DFT results

AlH(CH3)2/Al-terminated Al3Ta(110) with an I precoverage of 5.7 nm⁻², 1.4 nm² cell | rev-vdW-DF2 (remark: an adsorbed state may be short-lived) | adsorbate net charge from Bader charge analysis: -0.06 e | adsorption-induced work function shift Δφ: -0.09 eV | ω_max of the adsorbate (harmonic): 3019 cm-1
Rh(CH2CHCH2)3* on N-precovered Rh(111), 3.8 N nm⁻², 1.57 nm² cell | rev-vdW-DF2 | adsorbate net charge from Bader charge analysis: 0.37 e | adsorption-induced work function shift Δφ: -1.81 eV | ω_max of the adsorbate (harmonic): 3131 cm-1
adsorbed SiHCl2 on the mixed Ru/Si-terminated (110) surface of CsCl-type RuSi with a precoverage of 12.3 F atoms per nm², 0.97 nm² cell | rev-vdW-DF2 (remark: the surface itself rearranges; the layer rearranges into a lower form than its reference; an adsorbed state may be short-lived; the layer has a lower arrangement that the search missed; may include a further rebuilding of the surface) | adsorbate net charge from Bader charge analysis: 0.29 e | adsorption-induced work function shift Δφ: -0.50 eV | ω_max of the adsorbate (harmonic): 1796 cm-1
CH3CHI* on I-precovered Mo(110), 5.3 I nm⁻², 1.12 nm² cell | rev-vdW-DF2 (remark: the layer rearranges into a higher form than its reference, and a lower one may exist) | adsorbate net charge from Bader charge analysis: -0.43 e | adsorption-induced work function shift Δφ: -0.12 eV | ω_max of the adsorbate (harmonic): 3014 cm-1
Al(C2H5)3F on the mixed aluminum/ruthenium-terminated RuAl (110) surface | rev-vdW-DF2 (remark: a bond is so stretched that an adsorbate may be little more than its pieces; some starts fell apart, so it may be short-lived) | adsorbate net charge from Bader charge analysis: -0.07 e | ΔΦ upon adsorption (1 adsorbate per 1.01 nm²): -0.27 eV | ω_max of the adsorbate (harmonic): 3005 cm-1
NF3 on the wurtzite ZnO (10-10) surface, bare, coverage 0.75 per nm², intact | r2SCAN+rVV10 (remark: at best metastable, as a reacted form is lower in r2SCAN+rVV10) | Q_Bader(adsorbate), net: 0.01 e | ΔE_vac on adsorption: -0.20 eV
HI on the Ru(0001) surface at a hexafluoroacetylacetonate precoverage of 1.3 nm⁻², 1.59 nm² cell, hfac: hexafluoroacetylacetonate | rev-vdW-DF2 | adsorbate net charge from Bader charge analysis: 0.20 e | adsorption-induced work function shift Δφ: -0.32 eV | ω_max of the adsorbate (harmonic): 1824 cm-1
Ti(CH3)Cl3 on Cl-covered, Si-terminated TiSi2(111) (C54 phase, Cl coverage 10.3 nm⁻²), 1.36 nm² cell | rev-vdW-DF2 (remark: the surface itself rearranges; the layer rearranges into a lower form than its reference; it may split as it lands; the layer has a lower arrangement that the search missed; may include a further rebuilding of the surface) | adsorbate net charge from Bader charge analysis: 0.01 e | adsorption-induced work function shift Δφ: -0.15 eV | ω_max of the adsorbate (harmonic): 3024 cm-1
SiHCl3 on the bare (111) surface of bixbyite In2O3, coverage 0.56 per nm², intact | r2SCAN+rVV10 (remark: at best metastable, as a reacted form is lower in r2SCAN+rVV10) | Q_Bader(adsorbate), net: 0.13 e | ΔE_vac on adsorption: 0.55 eV
WO2 adsorbed on Si-terminated tetragonal WSi2(112) precovered with 12.9 O per nm², 1.24 nm² cell | rev-vdW-DF2 (remark: the surface itself rearranges; the layer rearranges into a higher form than its reference, and a lower one may exist; may include a further rebuilding of the surface) | adsorbate net charge from Bader charge analysis: -1.46 e | adsorption-induced work function shift Δφ: -0.35 eV | ω_max of the adsorbate (harmonic): 690 cm-1
CO2 adsorbed on amorphous HfO2 with 6.7 F per nm², coverage 0.84 per nm², intact | r2SCAN+rVV10 (remark: one small patch, and a learned potential made the glass; the surface is metastable, as it has a lower form; a bond of the surface opens) | Q_Bader(adsorbate), net: 0.03 e | ΔE_vac on adsorption: -0.23 eV
IrH(PF3)4 adsorbed on Ir(111) precovered with 3.7 N per nm², 1.61 nm² cell | rev-vdW-DF2 (remark: an adsorbed state may be short-lived) | adsorbate net charge from Bader charge analysis: -0.08 e | adsorption-induced work function shift Δφ: -0.30 eV | ω_max of the adsorbate (harmonic): 1849 cm-1
Ni(Me-amd)2 adsorbed on Ni/Si-terminated NiSi(111) precovered with 7.8 Ni per nm², 1.54 nm² cell, Me-amd: N,N'-dimethylacetamidinate | rev-vdW-DF2 (remark: the surface itself rearranges) | adsorbate net charge from Bader charge analysis: -0.95 e | adsorption-induced work function shift Δφ: -1.31 eV | ω_max of the adsorbate (harmonic): 3070 cm-1
adsorbate cyclo[C(CH2CH3)(SiCl)CHCHCHCH] on a CoSi2(110) slab with Co and Si both in the terminating layer | rev-vdW-DF2 | adsorbate net charge from Bader charge analysis: -0.91 e | ΔΦ upon adsorption (1 adsorbate per 1.21 nm²): -0.41 eV | ω_max of the adsorbate (harmonic): 3092 cm-1
ZrCl4 over fluorinated c-Y2O3(111) (bixbyite, 9.3 F per nm²), coverage 0.52 per nm², intact | r2SCAN+rVV10 (remark: one of several forms of this termination) | Q_Bader(adsorbate), net: -0.26 e | ΔE_vac on adsorption: 0.80 eV
SiH4/Si-terminated NiSi2(111) with an Ni precoverage of 13.0 nm⁻², 1.15 nm² cell | rev-vdW-DF2 | adsorbate net charge from Bader charge analysis: 0.04 e | adsorption-induced work function shift Δφ: 0.05 eV | ω_max of the adsorbate (harmonic): 2140 cm-1
Al(CH3)Cl/RhAl(110) adsorption system (Al/Rh-terminated, 5.9 Al(CH3)/nm² preadsorbed), 1.01 nm² cell | rev-vdW-DF2 | adsorbate net charge from Bader charge analysis: 0.44 e | adsorption-induced work function shift Δφ: 0.24 eV | ω_max of the adsorbate (harmonic): 2998 cm-1
SiF3 adsorbed on Si-terminated RhSi(011) (MnP type, axes b < a < c) carrying 15.2 preadsorbed Si per nm², 1.58 nm² cell | rev-vdW-DF2 | adsorbate net charge from Bader charge analysis: -0.28 e | adsorption-induced work function shift Δφ: 0.35 eV | ω_max of the adsorbate (harmonic): 900 cm-1
O2 on alpha-cristobalite SiO2(101) bearing 4.9 surface OCH3 groups per nm², coverage 0.61 per nm², intact | r2SCAN+rVV10 (remark: at best metastable, as a reacted form is lower in r2SCAN+rVV10) | Q_Bader(adsorbate), net: -0.01 e | ΔE_vac on adsorption: 0.04 eV | adsorbate magnetic moment, Hirshfeld spin analysis, magnitude: 1.97 μB
CH3 adsorbed on Al-terminated γ-TiAl(110) precovered with 3.7 CH3CH(CH3)O per nm², 1.37 nm² cell | rev-vdW-DF2 (remark: the search may have missed a lower arrangement of the layer) | adsorbate net charge from Bader charge analysis: -0.76 e | adsorption-induced work function shift Δφ: 0.19 eV | ω_max of the adsorbate (harmonic): 2997 cm-1
H2O2 adsorbed on amorphous Al2O3 with 7.2 F per nm², coverage 0.90 per nm², intact | r2SCAN+rVV10 (remark: one small patch, and a learned potential made the glass; the surface is metastable, as it has a lower form; a bond of the surface opens) | Q_Bader(adsorbate), net: 0.00 e | ΔE_vac on adsorption: -0.30 eV
GaMe3 adsorbed on Si(100)-(2×1), with one Br on each dimer atom, coverage 0.85 per nm², intact | r2SCAN+rVV10 (remark: at best metastable, as a reacted form is lower in r2SCAN+rVV10) | Q_Bader(adsorbate), net: -0.02 e | ΔE_vac on adsorption: 0.11 eV
SiH2I/Si-terminated TaSi2(10-12) with an Br precoverage of 7.9 nm⁻², 1.53 nm² cell | rev-vdW-DF2 (remark: the surface itself rearranges; the layer rearranges into a higher form than its reference, and a lower one may exist; an adsorbed state may be short-lived; the layer has a lower arrangement that the search missed; may include a further rebuilding of the surface) | adsorbate net charge from Bader charge analysis: 0.06 e | adsorption-induced work function shift Δφ: -0.06 eV | ω_max of the adsorbate (harmonic): 2197 cm-1
P* on Al-terminated NiAl(100) (* = surface-bound atom) | rev-vdW-DF2 | adsorbate net charge from Bader charge analysis: -1.80 e | ΔΦ upon adsorption (1 adsorbate per 1.0 nm²): 0.13 eV | ω_max of the adsorbate (harmonic): 233 cm-1
MoF6 on tetragonal MoSi2(112), Si-terminated, precovered with CH3 (6.5 nm⁻²), 1.24 nm² cell | rev-vdW-DF2 (remark: the surface itself rearranges; the layer rearranges into a higher form than its reference, and a lower one may exist; the layer has a lower arrangement that the search missed; may include a further rebuilding of the surface) | adsorbate net charge from Bader charge analysis: -1.20 e | adsorption-induced work function shift Δφ: 1.27 eV | ω_max of the adsorbate (harmonic): 653 cm-1
XeF2 on bare La2O3(0001) in its hexagonal polymorph, coverage 0.83 per nm², intact | r2SCAN+rVV10 (remark: at best metastable, as a reacted form is lower in r2SCAN+rVV10) | Q_Bader(adsorbate), net: -0.04 e | ΔE_vac on adsorption: -0.06 eV
atomic N adsorbed on β-Si3N4(0001) with 6.0 Cl and 6.0 NH per nm², coverage 0.67 per nm² | r2SCAN+rVV10 (remark: at best metastable, as a reacted form is lower in r2SCAN+rVV10; a bond of the surface opens) | Q_Bader(adsorbate), net: -0.90 e | ΔE_vac on adsorption: 0.16 eV | adsorbate magnetic moment, Hirshfeld spin analysis, magnitude: 0.55 μB
CF4 adsorbed on bare GaAs(110), coverage 0.74 per nm², intact | r2SCAN+rVV10 | Q_Bader(adsorbate), net: -0.04 e | ΔE_vac on adsorption: -0.10 eV
SiH2(NHtBu)2 adsorbed on a free monolayer of WS2, coverage 0.72 per nm², intact | r2SCAN+rVV10 | Q_Bader(adsorbate), net: 0.01 e | ΔE_vac on adsorption: -0.15 eV
atomic nitrogen adsorbed on the clean (0001) facet of Re, coverage 0.95 per nm² | r2SCAN+rVV10 | Q_Bader(adsorbate), net: -1.17 e | ΔWF on adsorption: 0.03 eV | adsorbate magnetic moment, Hirshfeld spin analysis, magnitude: 0.00 μB
CO adsorbed on AlN(10-10), with one F on each top Al and one H on each top N, coverage 1.08 per nm², intact | r2SCAN+rVV10 | Q_Bader(adsorbate), net: 0.02 e | ΔE_vac on adsorption: -0.15 eV
ZrHBr3 adsorbed on Al-terminated D023-ZrAl3(110) | rev-vdW-DF2 | adsorbate net charge from Bader charge analysis: -1.39 e | ΔΦ upon adsorption (1 adsorbate per 1.47 nm²): 0.15 eV | ω_max of the adsorbate (harmonic): 1292 cm-1